Compound	Symmetry	System	Functional	Remark	Result	experiment
ordered Si₀.₅Ge₀.₅	Pm, No. 6	-	rSCAN	-	theoretical E_g 0.73 eV	Si0.5Ge0.5 (alloy, amorphous): optical gap = 1.45 eV (film, hydrogenated a-Si,Ge:H, about 50 at.% Ge, glow discharge, Tauc plot)
CdZn2Te3	I-4m2	+4.5% shear strain between [001] and [110]	DFT (PBE)	-	strain-induced change in total energy 4.887 meV atom⁻¹; shear stress τ 1.100 GPa	-
Ge5Sn3	P3m1	-	PBE0	doubtful: the step to a band edge, which was taken from another method's bands, may not hold here	theoretical E_g 0.28 eV	-
Ge1 S2 Se4 Sn2	P3m1, No. 156	-	rev-vdW-DF2	-	crystallographic density D_x 5.286 g cm⁻³; mean distance to the closest neighbouring atom 2.645 angstrom; unit-cell parameter a 3.727 angstrom; lattice constant c 18.02 angstrom; average distance from the Ge site to its 6 nearest neighbors 2.619 angstrom	-
Cr1 Mn1 O4	Cmmm, No. 65	uniaxially strained by -2.25% along [100]	r2SCAN meta-GGA	-	magnetic moment per atom 0.17 Bohr magnetons per atom	unstrained Mn0.5Cr0.5O2 (alloy, orthorhombically distorted rutile, CaCl2 type, Pnnm): saturation moment per atom = 0.107 μB
F2 Mg1	Imma, No. 74	C2/m symmetry prior to optimization	DFT (PBE)	-	theoretical minimum direct band gap 6.485 eV	F2 Mg1 (P42/mnm): band gap = 12.2 eV
La2 Lu1 O6 Sc1	Pm, No. 6	-	vdW-DF-C09	doubtful	harmonic mean of the directional hole effective masses 2.886 m_0	-
Ge2 Ru1	Cmce, No. 64	-2% equibiaxial strain in (001)	PET-MAD-S 1.6 (machine-learned potential)	-	strain-induced change in total energy 6.577 meV atom⁻¹; mean in-plane stress σ_∥ (positive = tensile) -3.342 GPa	-
Hf2 Nb1 O8 Ti1	Pmmm, No. 47	-	AM05	-	theoretical E_g 0.00 eV	-
InVCSn	P3m1	-	revTPSS	-	magnetic moment per atom 0.19 Bohr magnetons per atom	-
Al1 O4 Ta1	P2/c, No. 13	-	DFT (PBE)	-	average distance from the Al site to its 8 nearest neighbors 2.199 angstrom	-
ordered Hf₀.₇₅Zr₀.₂₅S₀.₂₅Se₁.₇₅	-	two-dimensional crystal	DFT (PBEsol)	-	CBM depth below vacuum 5.14 eV	-